When K3NaTeSO8 (P3m1) is calculated with PBEsol (remark: doubtful), the directionally averaged hole effective mass (harmonic mean) is 5.261 m_0.